Simulation summary

Q: What does GGA-PBEsol give for Al4As3GaN2 [#119]?
A: The ΔEf is -0.49 eV/atom.